DFT results

DD-r2SCAN run on diamond cubic Si, Pt at a substitutional site neighboring an interstitial C atom, total spin moment of 0 μB in the 0 charge state and 1 μB in the -1 charge state, with a metastable structure in the 0 charge state (remark: the same atoms are lower as another defect; a lower electronic state was found; the carrier changes its orbital on the way; such barriers missed their lab check, and real ones can be far lower) finished: activation barrier for capture of an electron at charge 0, Marcus model = 0.12 eV, Marcus activation energy for hole capture by the defect in charge state -1 = 0.01 eV